r2SCAN+DMFT at 600 K run on Cu2V6O15 in P-1 finished: proportion of states on the magnetic ions at the poorer edge of the DMFT band gap, defined as 0 if the gap is absent or set by a broad band = 0.00 %
PBEsol+DMFT at 600 K with J = 0.38 eV and a fixed double counting run on Mn5ZnGa4 in P4/mmm, j: 0.38, double counting: fixed, bands: pbesol, kelvin: 600 finished: proportion of states on the magnetic ions at the poorer edge of the DMFT band gap, defined as 0 if the gap is absent or set by a broad band = 0.00 %